Simulation summary

Q: What does r²SCAN+rVV10 give for Ba$_{3}$Ge$_{4}$P$_{6}$ [P2$_{1}$/m, monoclinic]?
A: The electron effective mass is 0.40 electron masses.